hybrid DFT (HSE06) predicts that the vacancy–Zn complex (V_N–Zn_Al) in AlN (charge +1, spin 1/2, about Cs symmetry, nucleus: Al with 4 N at 1.84 to 1.90 Å, 3.14 Å from the atom with the most spin) (remark: the isotropic part lacks core polarization) has a smallest-magnitude principal component of A(²⁷Al) of 7.55 MHz, an aluminum-27 A-tensor principal value ranked second by magnitude of 7.58 MHz and a largest-magnitude principal value of the ²⁷Al hyperfine tensor of 8.68 MHz.
hybrid DFT (HSE06) predicts that C on O's site next to Y on Al's site in α-Al2O3 in R-3c (charge -1, spin 1/2, about C1 symmetry, nucleus: Al with 5 O at 1.85 to 2.04 Å and 1 C at 1.91 Å, 1.91 Å from the atom with the most spin) (remark: the isotropic part lacks core polarization) has a smallest-magnitude principal component of A(²⁷Al) of -32.7 MHz, an aluminum-27 A-tensor principal value ranked second by magnitude of -40.2 MHz and a largest-magnitude principal value of the ²⁷Al hyperfine tensor of -40.6 MHz.